monoclinic BaSrTiS4 [P21/m, No. 11] by DFT-PBEsol -> formation energy -1.9 eV/atom
SrMgAu2Zn2 [P-3m1] by DFT (r2SCAN) -> DOS within ~0.2 eV of EF 0.382 states/eV per atom